Calculated properties

r2SCAN on HSE06 geometries predicts that Ag(Zn)-Na(Zn) in wurtzite ZnO (charge 0, spin 1, about Cs symmetry, nucleus: Na with 4 O at 2.17 to 2.24 Å, part of the defect, 3.2 Å from the atom with the most spin) has a CQ(²³Na) of 1.50 MHz and an atomic spin population (Voronoi partitioning) of 0.001 electrons. PBEsol on HSE06 geometries gives Hf(Si)-Naᵢ in α-quartz SiO₂ (No. 154) (charge 0, spin 1/2, about C1 symmetry, nucleus: Na with 6 O at 2.12 to 2.47 Å, part of the defect, 3.2 Å from the atom with the most spin) (remark: this charge is never the stable one) a CQ(²³Na) of -5.08 MHz and an atomic spin population (Voronoi partitioning) of 0.010 electrons.